[r²SCAN] Ti4InSiN2 (space group P-6m2): electrons per atom (filled shells, Ti 3d) = 2.8, band centre from the Fermi level (filled shells, Ti 3d) = -2.76 eV, electrons per atom (filled shells, In 5s) = 1.1, band centre from the Fermi level (filled shells, In 5s) = -6.03 eV, electrons per atom (filled shells, In 5p) = 2.3, band centre from the Fermi level (filled shells, In 5p) = -3.40 eV